crystal  case  functional  remark  E_rel (rutile reference) [meV per formula unit]
indium- and vanadium-doped TiO2 anatase (1 In and 1 V in place of titanium in 16 formula units)  lowest arrangement found, stress-free  LDA  the same calculation in r2SCAN+rVV10 missed its lab check; these methods wrongly put other TiO2 phases below rutile  -9.7
α-PbO2-type TiO2 with 4 P for Ti and 1 Ti vacancy in 16 formula units  lowest arrangement found, stress-free  LDA  the same calculation in r2SCAN+rVV10 missed its lab check; the rutile cell can't hold a distortion that may lower it; the α-PbO2-type cell is partly reconstructed; these methods wrongly put other TiO2 phases below rutile; the α-PbO2-type cell's phonons weren't tested  -77.2
α-PbO2-type TiO2 with 1 Ce for Ti in 16 formula units  stress-free  LDA  the same calculation in r2SCAN+rVV10 missed its lab check; the rutile cell can't hold a distortion that may lower it; these methods wrongly put other TiO2 phases below rutile; the α-PbO2-type cell's phonons weren't tested  -50.8
α-PbO2-structured TiO2 with 2 Zn_Ti and 4 Sb_Ti substitutions in 12 formula units  lowest arrangement found, stress-free  HSE06 on r²SCAN+rVV10 geometries  the same calculation in r2SCAN+rVV10 missed its lab check; these methods wrongly put other TiO2 phases below rutile; the α-PbO2-type cell's phonons weren't tested  13.9